Within PET-OMat-S (machine-learned potential), orthorhombic Cu5 Rh1 in Amm2 (remark: without LO-TO splitting) is found to have a highest optical phonon frequency at Γ of 259 cm⁻¹.
rhombohedral Cu2 Ru1 Sc4 Zn1 in R-3m was studied in PBEsol (remark: without LO-TO splitting), where its highest optical phonon frequency at Γ equals 252 cm⁻¹.
Within EAM (force field), rhombohedral Ag1 Co4 in R-3m (remark: without LO-TO splitting) is found to have a highest optical phonon frequency at Γ of 298 cm⁻¹.
Within rVV10, monoclinic C<sub>8</sub>H<sub>6</sub>Se<sub>2</sub> in P2<sub>1</sub>/c (under 3 GPa) (remark: without LO-TO splitting) is found to have a highest optical phonon frequency at Γ of 3181 cm⁻¹.
tetragonal Cr1 Lu1 Rh6 in P4/mmm was studied in MACE-MPA-0 (machine-learned potential) (remark: without LO-TO splitting), where its highest optical phonon frequency at Γ equals 205 cm⁻¹.
Ga2PAs in P-4m2 was studied in PBEsol (remark: without LO-TO splitting), where its highest optical phonon frequency at Γ equals 358 cm⁻¹.
Within PET-OMat-S (machine-learned potential), orthorhombic Ag7 Ni2 in Fmmm (remark: without LO-TO splitting) is found to have a highest optical phonon frequency at Γ of 178 cm⁻¹.
Hf4C3O in R-3m was studied in SevenNet-0 (machine-learned potential) (remark: without LO-TO splitting), where its highest optical phonon frequency at Γ equals 606 cm⁻¹.
orthorhombic Al4 Ba2 Cu1 Pt1 in Amm2 was studied in r2SCAN (remark: without LO-TO splitting), where its highest optical phonon frequency at Γ equals 332 cm⁻¹.
cubic perovskite LaScO3 in Pm-3m was studied in PBEsol (remark: without LO-TO splitting), where its highest optical phonon frequency at Γ equals 658 cm⁻¹.
orthorhombic Al3 As4 Ga2 Sb1 in Imm2 was studied in PET-OMat-S (machine-learned potential) (remark: without LO-TO splitting), where its highest optical phonon frequency at Γ equals 367 cm⁻¹.
Within PET-OMAD-S+D3(BJ) (machine-learned potential), C8H6O4 in P-1 (remark: without LO-TO splitting) is found to have a highest optical phonon frequency at Γ of 3133 cm⁻¹.
Within PET-MAD-S 1.6 (machine-learned potential), tetragonal Ag3 Ga2 Se6 Y1 in I-4 (remark: without LO-TO splitting) is found to have a highest optical phonon frequency at Γ of 256 cm⁻¹.
Within PBEsol, V2Ni in I4/mmm (remark: without LO-TO splitting) is found to have a highest optical phonon frequency at Γ of 298 cm⁻¹.
Within PBEsol, tetragonal Pb4 Sc1 Ti1 Zr4 in P4/m (remark: without LO-TO splitting) is found to have a highest optical phonon frequency at Γ of 234 cm⁻¹.
hexagonal Ag2 Ba1 Ga3 in P6/mmm was studied in HSE06 (remark: without LO-TO splitting), where its highest optical phonon frequency at Γ equals 170 cm⁻¹.
orthorhombic Al1 Ni4 Pt3 in Pmm2 was studied in MACE-MPA-0 (machine-learned potential) (remark: without LO-TO splitting), where its highest optical phonon frequency at Γ equals 276 cm⁻¹.
trigonal Ag3 C6 K1 N6 Zn1 in P312 was studied in SevenNet-0 (machine-learned potential) (remark: without LO-TO splitting), where its highest optical phonon frequency at Γ equals 2165 cm⁻¹.
Within PET-OMat-S (machine-learned potential), hexagonal Co1 Ni6 Pd1 in P-6m2 (remark: without LO-TO splitting) is found to have a highest optical phonon frequency at Γ of 291 cm⁻¹.
tetragonal In1 Pd5 Sc4 in P4/mmm was studied in SevenNet-l3i5 (machine-learned potential) (remark: without LO-TO splitting), where its highest optical phonon frequency at Γ equals 251 cm⁻¹.
cubic In1 Rh7 in Fm-3m was studied in PET-OMat-S (machine-learned potential) (remark: without LO-TO splitting), where its highest optical phonon frequency at Γ equals 247 cm⁻¹.
tetragonal C1 Fe2 Sc1 V1 in P4/mmm was studied in PBEsol (remark: without LO-TO splitting), where its highest optical phonon frequency at Γ equals 721 cm⁻¹.
Within HSE06, tetragonal Ba6 Li1 Mg1 in I4/mmm (remark: without LO-TO splitting) is found to have a highest optical phonon frequency at Γ of 201 cm⁻¹.
monoclinic Pd1 Pt6 Ti1 in C2/m was studied in EAM (force field) (remark: without LO-TO splitting), where its highest optical phonon frequency at Γ equals 248 cm⁻¹.
Pb4CdSnS6 in P2/m was studied in PBEsol (remark: without LO-TO splitting), where its highest optical phonon frequency at Γ equals 238 cm⁻¹.
Within r2SCAN, rhombohedral Rb1 Sb1 Te2 in R3m (remark: without LO-TO splitting) is found to have a highest optical phonon frequency at Γ of 153 cm⁻¹.
Within PET-OMat-S (machine-learned potential), tetragonal Al1 Hg2 Na1 S4 in I-42m (remark: without LO-TO splitting) is found to have a highest optical phonon frequency at Γ of 418 cm⁻¹.
CoPtNiSi3 in Pmm2 was studied in PET-OMat-S (machine-learned potential) (remark: doubtful: it relaxed to a cell whose proportions differ from the given one's by over 8%; without LO-TO splitting), where its highest optical phonon frequency at Γ equals 409 cm⁻¹.
Within PBEsol, trigonal C1 Hf6 in P-31m (remark: without LO-TO splitting) is found to have a highest optical phonon frequency at Γ of 572 cm⁻¹.
trigonal Pt2 Se5 Te1 Ti1 in P3m1 was studied in r2SCAN+rVV10 (remark: without LO-TO splitting), where its highest optical phonon frequency at Γ equals 293 cm⁻¹.
Within LDA, BaZn2O3 in Immm (remark: without LO-TO splitting) is found to have a highest optical phonon frequency at Γ of 580 cm⁻¹.
rhombohedral Al1 Co6 in R-3 was studied in PET-OMat-S (machine-learned potential) (remark: without LO-TO splitting), where its highest optical phonon frequency at Γ equals 352 cm⁻¹.